First-principles data

tetragonal CoF6K2Mn [P4/mmm, tetragonal] was studied in r²SCAN (remark: not the ground state; doubtful: it includes the strain energy of another functional's geometry), where its ΔH_f equals -2.8 eV atom⁻¹.